DFT results

crystal	space group	functional	result
monoclinic B1 Li1 O5 U1	P21/c	r2SCAN	root-mean-square displacement of boron atoms along a at 298 K 0.095 Å; r.m.s. amplitude of vibration of boron parallel to the b axis at 298 K 0.082 Å; root-mean-square displacement of boron along the c axis at 298 K 0.072 Å; root-mean-square displacement of oxygen atoms along a at 298 K 0.115 Å; r.m.s. amplitude of vibration of oxygen parallel to the b axis at 298 K 0.103 Å; root-mean-square displacement of oxygen along the c axis at 298 K 0.104 Å
RbTaCl6	C2/c	r²SCAN+rVV10	root-mean-square displacement of chlorine atoms along a at 298 K 0.159 Å; r.m.s. amplitude of vibration of chlorine parallel to the b axis at 298 K 0.163 Å; root-mean-square displacement of chlorine along the c axis at 298 K 0.159 Å
rhombohedral As1 La1 Sr1 Te1	R3m	r²SCAN+rVV10	root-mean-square displacement of tellurium along the c axis at 298 K 0.092 Å; square root of the mean-square displacement (MSD) of Te along an axis normal to c at 298 K 0.097 Å
σ-nickel diphosphate	-	r²SCAN+U	root-mean-square displacement of nickel atoms along a at 298 K 0.077 Å; r.m.s. amplitude of vibration of nickel parallel to the b axis at 298 K 0.072 Å; root-mean-square displacement of nickel along the c axis at 298 K 0.072 Å; root-mean-square displacement of phosphorus atoms along a at 298 K 0.059 Å; r.m.s. amplitude of vibration of phosphorus parallel to the b axis at 298 K 0.061 Å; root-mean-square displacement of phosphorus along the c axis at 298 K 0.063 Å
orthorhombic palladium diselenide	Pbca	r²SCAN+rVV10	root-mean-square displacement of palladium atoms along a at 298 K 0.079 Å; r.m.s. amplitude of vibration of palladium parallel to the b axis at 298 K 0.079 Å; root-mean-square displacement of palladium along the c axis at 298 K 0.167 Å; root-mean-square displacement of selenium atoms along a at 298 K 0.090 Å; r.m.s. amplitude of vibration of selenium parallel to the b axis at 298 K 0.087 Å; root-mean-square displacement of selenium along the c axis at 298 K 0.137 Å
orthorhombic Se2 Te1 Y2	Immm	r²SCAN+rVV10	root-mean-square displacement of selenium atoms along a at 298 K 0.096 Å; r.m.s. amplitude of vibration of selenium parallel to the b axis at 298 K 0.081 Å; root-mean-square displacement of selenium along the c axis at 298 K 0.113 Å
rhombohedral C4 Co3 O12 Sr1	R3	r²SCAN+U	root-mean-square displacement of strontium along the c axis at 298 K 0.100 Å; square root of the mean-square displacement (MSD) of Sr along an axis normal to c at 298 K 0.102 Å; root-mean-square displacement of cobalt along the c axis at 298 K 0.091 Å; square root of the mean-square displacement (MSD) of Co along an axis normal to c at 298 K 0.081 Å; root-mean-square displacement of carbon along the c axis at 298 K 0.095 Å; square root of the mean-square displacement (MSD) of C along an axis normal to c at 298 K 0.081 Å
monoclinic Ca2 Hf1 O6 V1	P21/c	r²SCAN+U	root-mean-square displacement of calcium atoms along a at 298 K 0.083 Å; r.m.s. amplitude of vibration of calcium parallel to the b axis at 298 K 0.082 Å; root-mean-square displacement of calcium along the c axis at 298 K 0.084 Å; root-mean-square displacement of hafnium atoms along a at 298 K 0.060 Å; r.m.s. amplitude of vibration of hafnium parallel to the b axis at 298 K 0.055 Å; root-mean-square displacement of hafnium along the c axis at 298 K 0.057 Å
triclinic calcium triphosphide (CaP3)	P-1	r2SCAN	root-mean-square displacement of calcium atoms along a at 298 K 0.095 Å; r.m.s. amplitude of vibration of calcium parallel to the b axis at 298 K 0.111 Å; root-mean-square displacement of calcium along the c axis at 298 K 0.106 Å; root-mean-square displacement of phosphorus atoms along a at 298 K 0.088 Å; r.m.s. amplitude of vibration of phosphorus parallel to the b axis at 298 K 0.095 Å; root-mean-square displacement of phosphorus along the c axis at 298 K 0.096 Å
triclinic B6 Ba2 O12 Zn1	P-1	r2SCAN	root-mean-square displacement of barium atoms along a at 298 K 0.093 Å; r.m.s. amplitude of vibration of barium parallel to the b axis at 298 K 0.094 Å; root-mean-square displacement of barium along the c axis at 298 K 0.117 Å; root-mean-square displacement of zinc atoms along a at 298 K 0.091 Å; r.m.s. amplitude of vibration of zinc parallel to the b axis at 298 K 0.089 Å; root-mean-square displacement of zinc along the c axis at 298 K 0.125 Å
rhombohedral Ba4 Hf1 S6	R-3c	r²SCAN+rVV10	root-mean-square displacement of barium along the c axis at 298 K 0.098 Å; square root of the mean-square displacement (MSD) of Ba along an axis normal to c at 298 K 0.103 Å; root-mean-square displacement of hafnium along the c axis at 298 K 0.076 Å; square root of the mean-square displacement (MSD) of Hf along an axis normal to c at 298 K 0.086 Å; root-mean-square displacement of sulfur along the c axis at 298 K 0.094 Å; square root of the mean-square displacement (MSD) of S along an axis normal to c at 298 K 0.100 Å
tetragonal Cd1 Mg1 P4 Si2	I-4	r2SCAN	root-mean-square displacement of magnesium along the c axis at 298 K 0.116 Å; square root of the mean-square displacement (MSD) of Mg along an axis normal to c at 298 K 0.100 Å; root-mean-square displacement of cadmium along the c axis at 298 K 0.115 Å; square root of the mean-square displacement (MSD) of Cd along an axis normal to c at 298 K 0.104 Å; root-mean-square displacement of silicon along the c axis at 298 K 0.081 Å; square root of the mean-square displacement (MSD) of Si along an axis normal to c at 298 K 0.082 Å